Computed values

r2SCAN gives trigonal PdCrIrO6 (P-31c) a minimum Cr–O interatomic distance of 1.91 Å, a minimum Ir–O interatomic distance of 1.95 Å and a minimum Pd–O interatomic distance of 2.06 Å.

r²SCAN+rVV10 predicts that triclinic BaAs2S4 (P1) has a minimum As–S interatomic distance of 2.17 Å and a minimum Ba–S interatomic distance of 3.15 Å.

r²SCAN+U predicts that triclinic Ag2Co3(P2O7)2 (P-1) has a minimum P–O interatomic distance of 1.50 Å, a minimum Co–O interatomic distance of 2.01 Å and a minimum Ag–O interatomic distance of 2.39 Å.

r2SCAN gives monoclinic La6CoNi3 (P21/c) a minimum La–Co interatomic distance of 2.62 Å and a minimum La–Ni interatomic distance of 2.73 Å.

r²SCAN+rVV10 predicts that tetragonal Rb3BeCl5 (I4/mcm) has a minimum Be–Cl interatomic distance of 2.03 Å and a minimum Rb–Cl interatomic distance of 3.24 Å.

r²SCAN+rVV10 gives orthorhombic La3Sb2As (Immm) a minimum La–As interatomic distance of 3.12 Å and a minimum La–Sb interatomic distance of 3.22 Å.

r2SCAN predicts that cubic MgFe5 (F-43m) has a nearest-neighbour spacing d(Fe–Fe) of 2.39 Å and a minimum Mg–Fe interatomic distance of 2.83 Å.

r²SCAN+U+rVV10 gives orthorhombic ScVO2Br2 (Pmm2) a minimum V–O interatomic distance of 2.01 Å, a minimum Sc–O interatomic distance of 2.03 Å, a minimum V–Br interatomic distance of 2.53 Å and a minimum Sc–Br interatomic distance of 2.65 Å.

r²SCAN+rVV10 gives monoclinic C10H16Cl2N4 (C2/c) a minimum H–N interatomic distance of 1.05 Å, a minimum C–H interatomic distance of 1.08 Å, a minimum C–N interatomic distance of 1.33 Å and a minimum H–Cl interatomic distance of 1.99 Å.

r2SCAN predicts that orthorhombic La3Al3Si (Imm2) has a minimum Al–Si interatomic distance of 2.47 Å, a nearest-neighbour spacing d(Al–Al) of 2.57 Å, a minimum La–Si interatomic distance of 3.24 Å and a minimum La–Al interatomic distance of 3.26 Å.

r2SCAN gives tetragonal Mg2HfRh3 (P4/mmm) a minimum Mg–Rh interatomic distance of 2.68 Å and a minimum Hf–Rh interatomic distance of 2.73 Å.

r²SCAN+rVV10 predicts that triclinic C16H16N6O12 (P-1) has a minimum H–N interatomic distance of 1.02 Å, a minimum C–H interatomic distance of 1.08 Å, a minimum O–N interatomic distance of 1.22 Å, a minimum C–O interatomic distance of 1.25 Å and a nearest-neighbour spacing d(C–C) of 1.38 Å.